Calculated properties

We ran r²SCAN+rVV10 on the reaction [C2H5O]* + MoCl5 → Cl* + [C2H5O]MoCl4 at a full inhibitor layer of ethanol (bound by EtOH + OH* → C2H5O* + H2O; 3.4 per nm²), less one molecule per cell, on non-crystalline SiO2 with 4.1 surface OH groups per square nanometer (supercell area of 1.45 nm²) (remark: not checked against measurements; one patch of a glass that a learned potential made; the slab has a lower form) and found that its transition-state energy (relative to the separated reactants) is 0.30 eV, its activation barrier (from the adsorbed state) is 1.38 eV, its reaction energy (from the separated reactants to the adsorbed products) is -0.56 eV and its reaction energy (from the separated reactants to the separated products) is -0.03 eV.
When the reaction [C8H18O3P]* + Mo(CO)6 → [C8H18O3P]Mo(CO)5* + CO at a full inhibitor layer of octylphosphonic acid (bound by OctPO3H2 → PC8H18O3* + ½ H2; 5.4 per nm²), less one molecule per cell, on clean W(110) surface (supercell area of 1.48 nm²) is calculated with optB88-vdW//r²SCAN+rVV10 (remark: not checked against measurements; from a constrained structure, not a true saddle; the reference layer relaxed to a lower form), the transition-state energy (relative to the separated reactants) is 4.48 eV and the activation barrier (from the adsorbed state) is 5.19 eV.
We ran r²SCAN+rVV10 on the reaction [C6H17NSi2]H* + Hf(NMe2)4 → [C6H17NSi2]Hf(NMe2)3* + HNMe2 (Hf(NMe2)4 = tetrakis(dimethylamido)hafnium) at a full inhibitor layer of hexamethyldisilazane (bound by SiMe3(NHSiMe3) → Si2C6H18N* + ½ H2; 1.9 per nm²) on clean Ru(0001) surface (supercell area of 1.57 nm²) (remark: not checked against measurements; other bonds change too) and found that its transition-state energy (relative to the separated reactants) is -0.34 eV, its activation barrier (from the adsorbed state) is 0.37 eV, its reaction energy (from the separated reactants to the adsorbed products) is -1.23 eV and its reaction energy (from the separated reactants to the separated products) is -0.46 eV.
We ran r²SCAN+rVV10 on the reaction [C4H9S]* + MoF6 → F* + [C4H9S]MoF5 at a full inhibitor layer of butanethiol (bound by BuSH → C4H9S* + ½ H2; 5.6 per nm²), less one molecule per cell, on TiN(100) (clean surface) (supercell area of 1.78 nm²) (remark: not checked against measurements; from a constrained structure, not a true saddle; the products lie above the transition state; the reference layer relaxed to a lower form; the top may be a constrained point on the way into the layer) and found that its transition-state energy (relative to the separated reactants) is -0.99 eV.